Computed values

FePd6Sb [P4/mmm], +3% biaxial strain in the (001) plane | DFT-PBEsol | out-of-plane strain ε_⊥ for the (001) orientation -4.021 %